Cr2Ru5Rh5 (P4mm), P4mm order with 62% unlike pairs
functional: DFT (r2SCAN)
energy of formation: 0.10 eV per atom

Zr3VIn2C2 (P3m1)
functional: WC
remark: doubtful: it includes the strain energy of another functional's geometry
energy of formation: -0.67 eV per atom

manganese copper sulfide (MnCu4S5) (No. 82)
functional: DFT (r2SCAN)
remark: doubtful: it includes the strain energy of another functional's geometry
energy of formation: -0.43 eV per atom

AuPAs (No. 198)
functional: r2SCAN+SOC
energy of formation: 0.00 eV per atom

Co2NiCu2Al5 (Cm)
functional: hybrid DFT (HSE06)
remark: doubtful: it includes the strain energy of another functional's geometry
energy of formation: -0.28 eV per atom

Ga6N2P3Sb (No. 6)
functional: OFR2
remark: doubtful: it includes the strain energy of another functional's geometry
energy of formation: -0.25 eV per atom

Co3CuPtNi3 intermetallic (No. 69)
functional: DFT (r2SCAN)
energy of formation: -0.01 eV per atom

LaFeSn2 intermetallic (No. 63)
functional: MS-PBEl
remark: doubtful: it includes the strain energy of another functional's geometry
energy of formation: -0.44 eV per atom